Computed values

Mg2CdZn2Te5 (I-4m2), Bi substituting for Mg, 1 in 6 by r²SCAN+D3(BJ)-ATM -> net spin magnetic moment per cell 1 μB, maximum site-projected spin moment 0.360 μB